Computed values

Q: What does DFT-r2SCAN give for a Sn-for-Co substitution (12-fold site) in cubic Co4N (tetracobalt nitride) (Pm-3m, #221) (1 out of 32)?
A: The a-axis length is 3.721 angstrom, the average nearest-neighbor distance at the 12-coordinate dopant site is 2.681 angstrom and the volumetric strain based on volume per atom is 1.252 %.

Task: estimate the DFT-PBEsol result for Cu substituting for Rh (site 2 of 3) in La2ScRh4Si3 (C222) (1 in 12).
Answer: energy of substitution 1.70 eV

Q: What does SevenNet-l3i5 (machine-learned potential) give for TaW3GeSi7 (P4mm)?
A: The isotropic shear modulus μ (Hill approximation) is 93.17 GPa, the VRH-averaged elastic modulus E is 244.1 GPa, the C11 is 358.5 GPa, the C12 is 142.9 GPa, the C13 is 119.7 GPa and the C33 is 448.1 GPa.

Task: estimate the DFT-PBEsol result for a neutral Zn vacancy (site 1 of 2) in Zn2SnAs3 (Cc) (36-atom cell).
Answer: mean density of states in a window of roughly ±0.4 eV centred on EF 0.267 states/eV per atom

Task: estimate the optB88-vdW result for the rhombohedral Zn2AgBa(11-20) surface (R-3m, #166) (slab thickness = 9.0 Å) (remark: doubtful: it includes the strain energy of another functional's geometry).
Answer: specific surface energy 0.68 J m-2

Task: estimate the DFT-r2SCAN result for Y2Pd4GaGe3 (C222).
Answer: mean density of states in a window of roughly ±0.4 eV centred on EF 0.464 states/eV per atom

Task: estimate the HISS+SOC result for trigonal CdPb5S6 (P-3m1, #164) (remark: doubtful).
Answer: electron band mass 0.29 m_0

Q: What does DFT-r2SCAN give for a Ge-for-Co substitution in cubic CoTi (Pm-3m, #221) (1 out of 16)?
A: The mean density of states in a window of roughly ±0.4 eV centred on EF is 0.678 states/eV per atom, the spin polarization near the Fermi level is 63.69 %, the total magnetic moment per cell is 14.85 μB and the highest spin moment of any atom is 1.378 μB.

Q: What does DFT-PBEsol give for the tetragonal InRh2Pu2(100) surface (P4/mbm, #127) (slab thickness = 3.7 Å)?
A: The electron work function is 3.16 eV.

Q: What does DFT-HSE06 give for the neutral Te vacancy in rhombohedral TiNa2TeO6 (R3, #146) (40-atom supercell)?
A: The calculated HOMO-LUMO energy gap ΔEHL is 1.840 eV, the total magnetic moment per cell is 6 μB and the highest spin moment of any atom is 0.796 μB.

Task: estimate the DFT-r2SCAN result for a Sb-for-As substitution in monoclinic Be2Si2P3As (C2, #5) (1 out of 6).
Answer: calculated largest Eg near the Fermi energy 1.226 eV and calculated HOMO-LUMO energy gap ΔEHL 1.226 eV

Q: What does rSCAN give for Ca3TeC3 (P-6m2)?
A: The calculated bandgap energy is 1.00 eV.

Task: estimate the DFT-PBEsol result for the cubic ZnCuAs(110) surface (F-43m, #216) (slab thickness = 6.1 Å).
Answer: electron work function 4.79 eV

Q: What does DFT (LDA) give for the orthorhombic Pb2MgSSe2(100) surface (Imm2, #44) (slab thickness = 8.1 Å) (remark: doubtful: it includes the strain energy of another functional's geometry)?
A: The specific surface energy is 0.56 J m-2.

Q: What does HISS give for neutral antisite Ir on the Ru sublattice in cubic Ir3Ru (Pm-3m, #221) (32-atom supercell)?
A: The mean density of states in a window of roughly ±0.4 eV centred on EF is 0.621 states/eV per atom.

Task: estimate the SevenNet-0 (machine-learned potential) result for the monoclinic Sn4Cu2Ni(010) surface (C2/m, #12) (slab thickness = 10.3 Å).
Answer: specific surface energy 0.60 J m-2

Task: estimate the DFT-r2SCAN result for an Ag-for-Ir substitution in hexagonal Al3IrTi2 (P6_3/mmc, #194) (1 out of 6).
Answer: energy of substitution 2.23 eV

Q: What does MACE-MPA-0 (machine-learned potential) give for the cubic Na2KSb(110) surface (Fm-3m, #225) (slab thickness = 8.2 Å)?
A: The specific surface energy is 0.34 J m-2.

Q: What does MACE-MPA-0 (machine-learned potential) give for In4GaAs3Sb2 (R3m)?
A: The E_form is -0.16 eV atom⁻¹.

Task: estimate the DFT-HSE06 result for tetragonal Ni5FeMn4 (P4/mmm, #123).
Answer: mean density of states in a window of roughly ±0.2 eV centred on EF 0.138 states/eV per atom, spin polarization near the Fermi level 74.81 % and highest spin moment of any atom 4.044 μB

Q: What does DFT-HSE06 give for a Cl-for-Te substitution (5-fold site) in orthorhombic Sc3Te4 (Cmmm, #65) (1 out of 16)?
A: The mean density of states in a window of roughly ±0.4 eV centred on EF is 0.347 states/eV per atom.

Task: estimate the r2SCAN+SOC result for a P-for-Te substitution (site 5 of 6) in a sheet of Bi2SbGaTe6 (1 out of 12).
Answer: electron work function 5.24 eV

Task: estimate the HSE03 result for the (010) surface of AuAg4Al (Cmmm) (12.5 Å film) (remark: doubtful: it includes the strain energy of another functional's geometry).
Answer: specific surface energy 0.94 J m-2

Task: estimate the MVS result for trigonal Sn7In2 (P-31m, #162).
Answer: mean density of states in a window of roughly ±0.2 eV centred on EF 0.470 states/eV per atom